| crystal | symmetry | case | method | remark | result |
|---|---|---|---|---|---|
| GaN | - | Ni_Ga defect, charge 0, spin 3/2, about C3v symmetry, nucleus: N with 1 Ni at 1.95 Å and 3 Ga at 1.95 Å, 1.95 Å from the atom with the most spin, mean of 4 alike | r²SCAN on HSE06 geometries | in a test radical the isotropic part was over 25% off the all-electron value | isotropic ¹⁴N hyperfine coupling a 11.8 MHz; axial ¹⁴N hyperfine coupling b (A∥ = a + 2b) 2.73 MHz |
| β-Si3N4 | - | C_i defect, charge 0, spin 1, about Cs symmetry, nucleus: N with 3 Si at 1.71 to 1.73 Å, 3.92 Å from the atom with the most spin | r²SCAN on HSE06 geometries | in a test radical the isotropic part was over 25% off the all-electron value | isotropic ¹⁴N hyperfine coupling a 2.79 MHz; axial ¹⁴N hyperfine coupling b (A∥ = a + 2b) 0.47 MHz |
| AlN | - | Si_N defect, charge +1, spin 1, about Cs symmetry, nucleus: N with 4 Al at 1.88 to 1.91 Å, 3.25 Å from the atom with the most spin | PBEsol on HSE06 geometries | - | isotropic ¹⁴N hyperfine coupling a 3.17 MHz; axial ¹⁴N hyperfine coupling b (A∥ = a + 2b) 1.17 MHz; quadrupole coupling eQVzz/h of ¹⁴N 0.31 MHz; net spin on the atom (in its Voronoi cell) 0.047 electrons |
| Si2N2O | Cmc21 | vacancy of O next to interstitial H, charge -2, spin 1/2, about C1 symmetry, nucleus: N with 3 Si at 1.68 to 1.89 Å, 1.89 Å from the atom with the most spin | DD-PBE0 on HSE06 geometries | - | isotropic ¹⁴N hyperfine coupling a 25.2 MHz; axial ¹⁴N hyperfine coupling b (A∥ = a + 2b) 1.88 MHz; quadrupole coupling eQVzz/h of ¹⁴N -2.04 MHz; net spin on the atom (in its Voronoi cell) 0.050 electrons |